Compound  Symmetry  System  Theory  Atomic volume [Å³ per atom]
AlGa3N4  R3m  +1.6% uniaxial strain parallel to [11-20]  HSEsol+SOC  11.0
Ir7Ru  P-6m2  -  r2SCAN  14.2
LuSc4  I4/mmm  -  r2SCAN  25.8
Rb2SSb2Se3  P1  -  LDA  32.5
BaPt3  R-3m  -3% uniaxial strain parallel to [11-20]  HSE06  24.1
MgSr2Zn  P4/mmm  -  PET-OMat-S (machine-learned potential)  33.1
B3Ca4N6Na  Im-3m  -  SG4  13.3
Ge3Ta2  I4/mmm  -  HSE06  16.3
As2Ga3N  P3m1  P = 1.5 GPa  PBEsol  18.4
CuIn2  P4/mmm  -  HSE06  21.7
PdSi3Sr  I4mm  -  HSE06  18.5
Pb2SnSTe2  Cm  -  SG4  29.5
GeSnTe2  P4/mmm  -  LAK  31.7
Sr4As2HBr  R-3m  -  r2SCAN  30.3
CdMg2Se4Te2Zn3  P1  -  r2SCAN  26.9
BaMg2P2  I4/mmm  -  MS2  23.8
IInO6Sr  P312  -  B3LYP  15.2
ScZrN  P-6m2  -1.5% biaxial strain in the (11-20) plane  HSEsol  15.1
BeHg4S5  I-4  -  PBEsol  22.5
Cd4Se5Sn  I-4  -  r2SCAN  30.5
Cd2MgS2Te  P3m1  -  HSE06  27.7
Mg2TiO4  P-3m1  -  PBEsol  11.3
Cu2YGaS4  I-4  -  MACE-MPA-0 (machine-learned potential)  21.3
CoIrPtTi  Pmmm  -  r2SCAN  13.5